{"compound": "reaction AlH3(N(CH3)3)* → AlH2(N(CH3)3)* + H* on Al-terminated RuAl(100) precovered with 5.6 Cl per nm²", "system": "simulation cell of 1.07 nm² in the surface plane", "method": "harmonic transition-state theory on r2SCAN+rVV10//rev-vdW-DF2", "remark": "the same calculation in rev-vdW-DF2 missed its lab check on clean surfaces' barriers; the search may have missed a lower arrangement of the layer; may be too fast, as any rise to the separated fragments isn't counted", "log10 of the forward rate constant in s⁻¹ at 200 °C": 7.8, "log10 of the forward rate constant in s⁻¹ at 300 °C": 8.7, "log10 of the forward rate constant in s⁻¹ at 400 °C": 9.3}
{"compound": "SiH(NMe2)3 adsorbed on fluorinated bixbyite In2O3(111), with 3.4 bridging F per nm²", "system": "coverage 0.56 per nm², intact", "method": "RPBE-D3//r2SCAN+rVV10", "remark": "not checked against measurements; at best metastable, as a reacted form is lower in r2SCAN+rVV10; a bond of the surface opens", "E_ad (negative values indicate attraction to the surface) [eV]": -1.18}
{"compound": "amorphous InGaZnO4 surface model (OH coverage = 6.9 nm⁻²)", "system": "band of the Ga-O stretch of OH bonded to Ga (the lower in wavenumber of 2 such; one mode per cell) at the reacting site before the step O-ZrCl3* + H2O → O-ZrCl2(OH)* + HCl (earlier: ZrCl4 binds at O-H and loses Cl as HCl), lateral cell size 1.2 nm²", "method": "DFT (PBEsol)", "remark": "such values missed their lab check in r2SCAN+rVV10; one small patch, and a learned potential made the glass; other bonds also changed, which the equation doesn't show", "harmonic frequency ω [cm⁻¹]": 610}
{"compound": "gaseous SnH2Et2", "system": "name: diethyldihydridotin", "method": "binary-encounter-Bethe (BEB) theory on G0W0 levels//ωB97X-D3(BJ)", "remark": "this method missed its lab check", "maximum of the total ionization cross section σ_ion(E) for electron collisions [Å²]": 17.4}
{"compound": "an O dangling bond (backed by two Al) with F in place of the O near the interface of amorphous Al2O3 on monolayer WSe2", "system": "1.5 Å into the amorphous Al2O3 from interface 1", "method": "r2SCAN+rVV10", "remark": "one site in one model; not checked against measurements", "passivation reaction energy (negative if exothermic) exchanging atoms with F2 molecules and O2 molecules (Fermi level at mid-gap of monolayer WSe2) [eV]": -2.16}
{"compound": "anatase TiO2", "space_group": "I41/amd", "system": "Al on Ti's site next to F on O's site, charge +1, spin 1/2, about C1 symmetry, nucleus: Ti with 6 O at 1.88 to 2.28 Å, 2.28 Å from the atom with the most spin", "method": "PBEsol on HSE06 geometries", "remark": "a lower, rearranged state exists", "⁴⁷Ti isotropic hyperfine coupling constant [MHz]": 1.59, "A_dip(⁴⁷Ti) (A∥ = A_iso + 2A_dip) [MHz]": -0.06, "C_Q(⁴⁷Ti) [MHz]": 22.7, "atomic spin population (Voronoi partitioning) [electrons]": -0.011}
{"compound": "surface step Ni(CH2CHCH2)2* → Ni(CH2CHCH2)(CH2CHCH)* + H* on the Ni termination of δ-Ni2Si(100) (cell axes b < a < c) covered beforehand with 2.9 N(CH3)2 per nm²", "system": "simulation cell of 1.05 nm² in the surface plane", "method": "harmonic transition-state theory on rev-vdW-DF2", "remark": "this method missed its lab check on clean surfaces' barriers; the layer rearranges into a higher form than its reference, and a lower one may exist; an adsorbed state may be short-lived; may be too fast, as any rise to the separated fragments isn't counted", "log10 of the forward rate constant in s⁻¹ at 200 °C": 5.9, "log10 of the forward rate constant in s⁻¹ at 300 °C": 7.1, "log10 of the forward rate constant in s⁻¹ at 400 °C": 7.9}
{"compound": "PtAl2 (platinum dialuminide)", "space_group": "Fm-3m, cubic", "system": "fluorite, sheared on the (111) plane in the [-1-12] direction, all other stresses relaxed to zero", "method": "r2SCAN meta-GGA", "remark": "past the first instability in r2SCAN", "Al–Al distance for the most elongated Al–Al neighbor pair under 10.5% shear strain [Å]": 3.246, "Al–Al distance for the most elongated Al–Al neighbor pair under 11.8% shear strain [Å]": 3.293, "Al–Al distance for the most elongated Al–Al neighbor pair under 12.9% shear strain [Å]": 3.333, "Al–Al distance for the most elongated Al–Al neighbor pair under 14% shear strain [Å]": 3.374, "Al–Al distance for the most elongated Al–Al neighbor pair under 17.5% shear strain [Å]": 3.515}
{"compound": "vitreous ZnSnO3", "system": "reaction Sn-O + HF → Sn-F + H-O of one molecule with one Sn-O bond, lowest value found among bonds of this type", "method": "rev-vdW-DF2 on r2SCAN+rVV10 geometries", "remark": "barely checked against measurements; a learned potential made the glass; probably about 0.2 eV too low, to judge by coupled cluster on molecules; the search is unsure in glasses with a metal; the molecule may have easier ways to react; the attacked bond doesn't fully break; the energy may include a settling of the glass", "transition-state energy relative to the gas-phase molecule and pristine glass [eV]": 0.11}
{"compound": "gaseous NbCl5(C2H4)", "system": "name: pentachloro(ethylene)niobium", "method": "G0W0@ωB97X-D3(BJ)//ωB97X-D3(BJ)", "remark": "not checked against measurements", "binding energy of occupied level 1 counted down from the HOMO, degenerate levels counted once [eV]": 10.8, "binding energy of occupied level 2 counted down from the HOMO, degenerate levels counted once [eV]": 10.8, "binding energy of occupied level 3 counted down from the HOMO, degenerate levels counted once [eV]": 11.5, "binding energy of occupied level 4 counted down from the HOMO, degenerate levels counted once [eV]": 11.7, "binding energy of occupied level 5 counted down from the HOMO, degenerate levels counted once [eV]": 12.8, "binding energy of occupied level 6 counted down from the HOMO, degenerate levels counted once [eV]": 13.5}
{"compound": "Hf0.5Zr0.5O2:Al,Cl (P21/c monoclinic) with 6.25% cation-site Al and 3.12% anion-site Cl", "system": "cell and ions relaxed to zero stress, single Hf15Zr15Al2O62Cl2 SQS cell", "method": "r2SCAN+rVV10", "average Bader charge of Al [e]": 2.59, "average Bader charge of Hf [e]": 2.72, "average Bader charge of Zr [e]": 2.68, "average Bader charge of O [e]": -1.36, "average Bader charge of Cl [e]": -0.76}
{"compound": "WC (tungsten carbide)", "space_group": "P-6m2, hexagonal", "system": "WC-type phase, biaxial tension in (0001), ε_xx = ε_yy, σ_zz = 0, z normal to the plane", "method": "r2SCAN meta-GGA", "lowest phonon frequency at 10% biaxial strain (small-supercell wavevectors, translational modes excluded, negative if imaginary) [THz]": 2.62, "lowest phonon frequency at 14% biaxial strain (small-supercell wavevectors, translational modes excluded, negative if imaginary) [THz]": 0.96}